DFT results

As3GaIn3P in Amm2, neutral As vacancy defect (VAs) (next to 2 Ga and 2 In), 32-site supercell
functional: PBE
remark: doubtful
total magnetization of the cell: 0.406 Bohr magnetons
maximum site-projected spin moment: 0.057 Bohr magnetons

In4AsP3 in P-43m, neutral In-on-As antisite, 32-atom cell
functional: PBEsol+D3
remark: doubtful: the moment doesn't fit the electron count, so bands are partly filled on this k-mesh
total magnetization of the cell: 0.886 Bohr magnetons
maximum site-projected spin moment: 0.080 Bohr magnetons

Hf2O6Ti in C222, Ag-on-Hf substitution (AgHf), 25% Ag doping
functional: PBEsol
total magnetization of the cell: 1 Bohr magnetons
maximum site-projected spin moment: 0.206 Bohr magnetons

Al2GaIn2P5 in R3m, Zn-on-In substitution (ZnIn) (site 1 of 2), sublattice concentration 1/8
functional: r²SCAN
remark: doubtful: the moment doesn't fit the electron count, so bands are partly filled on this k-mesh
total magnetization of the cell: 0.555 Bohr magnetons
maximum site-projected spin moment: 0.043 Bohr magnetons

CGe2Si2Sn in P3m1, As-on-Ge substitution (AsGe) (3-fold site), biaxially strained by -2% in the ordered crystal's own (0001) plane, 1 out of 8
functional: r²SCAN
remark: doubtful
total magnetization of the cell: 0.333 Bohr magnetons
maximum site-projected spin moment: 0.020 Bohr magnetons

rock-salt LiCl in Fm-3m, Zn substituting for Li, 1 in 27
functional: PBEsol
total magnetization of the cell: 1 Bohr magnetons
maximum site-projected spin moment: 0.371 Bohr magnetons

AsAuCa in P6_3/mmc, La-on-Ca substitution (LaCa), 12.5% La doping
functional: r²SCAN
remark: doubtful
total magnetization of the cell: 0.002 Bohr magnetons
maximum site-projected spin moment: 0.000 Bohr magnetons

AgS3Ta in Pnma, Ca-on-Ag substitution (CaAg), 25% Ca doping
functional: HSE06
remark: doubtful
total magnetization of the cell: 0.333 Bohr magnetons
maximum site-projected spin moment: 0.228 Bohr magnetons

ClCrO, Se-on-Cl substitution (SeCl) in a sheet, 25% Se doping
functional: LDA
total magnetization of the cell: 11 Bohr magnetons
maximum site-projected spin moment: 2.648 Bohr magnetons

O3W in Cmcm, neutral interstitial H (H_i), 32-site supercell
functional: MS2
total magnetization of the cell: 1 Bohr magnetons
maximum site-projected spin moment: 0.387 Bohr magnetons

MgZnO2 in C2/m, neutral Mg vacancy, 48-atom cell
functional: LDA
remark: doubtful: the moment doesn't fit the electron count, so bands are partly filled on this k-mesh
total magnetization of the cell: 0.697 Bohr magnetons
maximum site-projected spin moment: 0.076 Bohr magnetons

ordered AlP0.5As0.5 in R3m, neutral As vacancy defect (VAs), +1.2% equibiaxial strain in (0001) ∥ cubic {111}, supercell size: 28 atoms
functional: PBEsol
total magnetization of the cell: 1 Bohr magnetons
maximum site-projected spin moment: 0.085 Bohr magnetons

H3Mg3N in Pm-3m, Li-on-Mg substitution (LiMg), sublattice concentration 1/12
functional: PBE
remark: doubtful
total magnetization of the cell: 0.487 Bohr magnetons
maximum site-projected spin moment: 0.110 Bohr magnetons

CGe in Cm, Sb-on-Ge substitution (SbGe) (site 5 of 5), sublattice concentration 1/15
functional: PBEsol
remark: doubtful: it relaxed to a cell whose proportions differ from the given one's by over 8%
total magnetization of the cell: 0.122 Bohr magnetons
maximum site-projected spin moment: 0.005 Bohr magnetons

ordered Ge0.5Si0.5O2 in Pmn2_1, N-on-O substitution (NO) (next to 1 Ge and 2 Si), 12.5% N doping
functional: PBE
total magnetization of the cell: 1 Bohr magnetons
maximum site-projected spin moment: 0.549 Bohr magnetons

HfSeTe, I-on-Te substitution (ITe) in a sheet, 14.3% I doping
functional: SCAN
remark: doubtful
total magnetization of the cell: 0.500 Bohr magnetons
maximum site-projected spin moment: 0.053 Bohr magnetons

ordered Hf0.5Zr0.5O2 in Pc, neutral Zr vacancy defect (VZr), 24-site supercell
functional: PBEsol
total magnetization of the cell: 3.999 Bohr magnetons
maximum site-projected spin moment: 0.745 Bohr magnetons

CrMoS2Se2 in P3m1, neutral Cr vacancy defect (VCr), 24-site supercell
functional: rev-vdW-DF2
remark: doubtful: the moment doesn't fit the electron count, so bands are partly filled on this k-mesh
total magnetization of the cell: 1.876 Bohr magnetons
maximum site-projected spin moment: 0.745 Bohr magnetons

W3MoSe8 in P-6m2, Fe substituting for W (site 2 of 2), 1 in 9
functional: WC
total magnetization of the cell: 2 Bohr magnetons
maximum site-projected spin moment: 1.433 Bohr magnetons

type-VIII clathrate Si, substitutional Ga dopant (GaSi) (site 2 of 4), sublattice concentration 1/46
functional: LDA
total magnetization of the cell: 1 Bohr magnetons
maximum site-projected spin moment: 0.065 Bohr magnetons

β-Ge3N4 in P63/m, neutral N vacancy (site 2 of 2), 28-atom cell
functional: LDA
remark: doubtful
total magnetization of the cell: 0.444 Bohr magnetons
maximum site-projected spin moment: 0.053 Bohr magnetons

ordered Ge0.5Si2.5N4 in Pm, neutral Si vacancy defect (VSi) (site 3 of 5), 28-site supercell
functional: PBE
total magnetization of the cell: 4 Bohr magnetons
maximum site-projected spin moment: 0.622 Bohr magnetons

Ag3AsCa3P2 in P3, neutral P vacancy defect (VP) (next to 3 Ag and 6 Ca), 27-site supercell
functional: r²SCAN
remark: doubtful: the moment doesn't fit the electron count, so bands are partly filled on this k-mesh
total magnetization of the cell: 0.555 Bohr magnetons
maximum site-projected spin moment: 0.028 Bohr magnetons

nitratine (NNaO3) in R-3c, Hg-on-Na substitution (HgNa), sublattice concentration 1/8
functional: RPBE
total magnetization of the cell: 1 Bohr magnetons
maximum site-projected spin moment: 0.341 Bohr magnetons

CeLaSb2Te2 in P4mm, neutral antisite La on the Ce sublattice (LaCe), 24-site supercell
functional: PBEsol
remark: doubtful
total magnetization of the cell: 1.247 Bohr magnetons

PS3Sn in R-3, Ga-on-Sn substitution (GaSn), sublattice concentration 1/6
functional: r²SCAN
total magnetization of the cell: 1 Bohr magnetons
maximum site-projected spin moment: 0.303 Bohr magnetons

ordered In0.5Al0.5N in P3m1, Pb-on-In substitution (PbIn) (site 3 of 3), sublattice concentration 1/9
functional: LDA
total magnetization of the cell: 0.920 Bohr magnetons
maximum site-projected spin moment: 0.116 Bohr magnetons

Cd3MnTe4 in Pmm2, Bi-on-Te substitution (BiTe) (next to 3 Cd and 1 Mn), sublattice concentration 1/16
functional: r²SCAN
total magnetization of the cell: 1 Bohr magnetons
maximum site-projected spin moment: 4.396 Bohr magnetons

IrSb3 in Im-3, Pb-on-Sb substitution (PbSb), sublattice concentration 1/24
functional: r²SCAN+rVV10
remark: doubtful
total magnetization of the cell: 0.081 Bohr magnetons
maximum site-projected spin moment: 0.008 Bohr magnetons

Al2InO6Sc in R3, neutral In vacancy defect (VIn), 40-site supercell
functional: PBE
total magnetization of the cell: 3 Bohr magnetons
maximum site-projected spin moment: 0.476 Bohr magnetons

Mg5ZnO6 in P2/m, N substituting for O (site 1 of 4), 1 in 12
functional: PBE
remark: doubtful
total magnetization of the cell: 1 Bohr magnetons

ordered HfS1.5Se0.5 in P3m1, Cl-on-S substitution (ClS) (site 3 of 3), sublattice concentration 1/12
functional: PBE+D3(BJ)
remark: doubtful
total magnetization of the cell: 0.294 Bohr magnetons
maximum site-projected spin moment: 0.029 Bohr magnetons